Simulation summary

compound, symmetry, case, method, volume [Å³/atom]
TaMoAs2, Imm2, +1% biaxial strain in the (100) plane, LDA, 16.4